Calculated properties

compound; symmetry; functional; bulk elastic modulus [GPa]
Li₄Ba₃Bi₄; Immm; r²SCAN+rVV10; 32